Simulation summary

1. Cu$_6$Au$_3$Ga in P2$_1$/m: r2SCAN meta-GGA formation energy from the elements 0.0 eV per atom
2. Zr$_2$Co$_3$Al in P6$_3$/mmc: r2SCAN meta-GGA modulus of the cobalt nuclear quadrupole coupling e²Qq/h 24.9 MHz, highest ν$_{NQR}$(Co) 5.00 MHz, electric field gradient V$_{zz}$ at Al -1.19 ×10²¹ V/m², asymmetry parameter η of the Al EFG tensor 0.00, modulus of the aluminum nuclear quadrupole coupling e²Qq/h 4.23 MHz, highest ν$_{NQR}$(Al) 1.27 MHz
3. C22H20N2O8 in P-1: r²SCAN+rVV10 energy separation between the two highest valence bands 0.21 eV
4. InCr$_5$Se$_8$ in F$\bar{4}$3m: r2SCAN meta-GGA occupied Se 4p band center relative to the Fermi level -3.45 eV